Simulation summary

- a free-standing (011) film of 10 cation layers cut from polar orthorhombic (Pca21) ZrO2, polar axis c, bare, faces named by its polarization as cut: PBEsol on r2SCAN+rVV10 geometries (remark: not checked against measurements; the film left that phase as it relaxed, and what it became depends on the search) excess energy per surface area (mean of both faces, relative to the crystal) 1.224 J/m², energy relative to the bulk monoclinic (P21/c) phase 341.3 meV per cation, vacuum level at the polarization's positive face minus that at its negative face 0.00 eV
- a free-standing (011) film of 8 cation layers cut from polar orthorhombic (Pca21) HfO2, polar axis c, 1×2 cell, with 3 × (F⁻ added on the positive face and O replaced by F on the negative face) per 74 Å² cell: one-shot HSE06 on r2SCAN+rVV10 orbitals and geometries (remark: not checked against measurements; includes the effect of the field from its faces' net charge; it may have no barrier to the lower form; only metastable) excess energy per surface area (mean of both faces, relative to the crystal and free HF and H2O at 0 K) 0.716 J/m², energy relative to the bulk monoclinic (P21/c) phase and free HF and H2O at 0 K 279.3 meV per cation